DFT results

| crystal | system | functional | remark | energy with respect to surface-adsorbed N [eV] |
|---|---|---|---|---|
| subsurface interstitial N under the Cu(111) surface | the most weakly bound atom of an adsorbed layer of 9.9 N atoms/nm² (5 per cell), with the others left on the surface, most stable site 2.15 to 4.3 Å deep | r2SCAN+rVV10 on rescaled rev-vdW-DF2 geometries | the same calculation in rev-vdW-DF2 missed its lab check on pure metals; the layer reconstructs the surface, and other reconstructions may be lower; metastable, as a structure with two adatoms bonded lies lower; reference state: metastable, as a structure with two adatoms bonded lies lower | -0.97 |
| Si/Ti-terminated C54-TiSi₂(131) slab with N in a subsurface interstitial position | axes a < b < c, the most weakly bound atom of an adsorbed layer of 5.4 N atoms/nm² (4 per cell), with the others left on the surface, most stable site 2.15 to 4.3 Å deep | RPBE on rescaled rev-vdW-DF2 geometries | the same calculation in rev-vdW-DF2 missed its lab check on pure metals | 1.85 |
| N at a subsurface interstitial site of W(110) | weakest-bound N at 10.5 atoms/nm² (6/cell), most stable subsurface site at depth ≤ 2.15 Å, others still adsorbed | r2SCAN+rVV10 on rescaled rev-vdW-DF2 geometries | the same calculation in rev-vdW-DF2 missed its lab check on pure metals | 0.67 |
| atomic nitrogen incorporated interstitially just below the Si-terminated (101̄2) facet of TaSi₂ | weakest-bound N at 9.8 atoms/nm² (10/cell), most stable subsurface site at depth ≤ 2.15 Å, others still adsorbed | BEEF-vdW on rescaled rev-vdW-DF2 geometries | the same calculation in rev-vdW-DF2 missed its lab check on pure metals; the layer reconstructs the surface, and other reconstructions may be lower; metastable, as a structure with a displaced host atom lies lower | 0.08 |
| subsurface interstitial N under the Al/Ru-terminated RuAl(110) surface | the most weakly bound atom of an adsorbed layer of 5.3 N atoms/nm² (4 per cell), with the others left on the surface, most stable site up to 2.15 Å deep | r2SCAN+rVV10 on rescaled rev-vdW-DF2 geometries | the same calculation in rev-vdW-DF2 missed its lab check on pure metals; the slab may have a lower magnetic state | 0.92 |